{"compound": "tetragonal ordered Ta1.5Nb0.5Re", "space_group": "#123", "method": "MS-PBEl", "volume [Å³/atom]": 17}
{"compound": "LaMgAg2In2", "space_group": "P-3m1", "method": "r2SCAN meta-GGA", "volume [Å³/atom]": 24}
{"compound": "MgZn3STe3", "space_group": "Pmm2", "method": "PET-OMAD-S (machine-learned potential)", "volume [Å³/atom]": 27}
{"compound": "cubic LiTiRhPb", "space_group": "#216", "method": "r2SCAN meta-GGA", "volume [Å³/atom]": 16}